Interstitial Al in PdAl intermetallic [P2$_{1}$3, No. 198] was studied in RPBE (remark: not checked against measurements; its lowest form is Al on Pd's site plus Pd interstitial), where its effective formation energy (stoichiometric crystal at 300 °C) equals 3.41 eV.

Within PBEsol, the Ca adatom on Si-terminated R-3m CaSi2(0001) (ideal cut, lowest-energy termination) (remark: not checked against measurements; this ideal face wouldn't be stable in equilibrium) is found to have an effective formation energy (against the bulk, stoichiometric crystal at 300 °C) of 0.20 eV.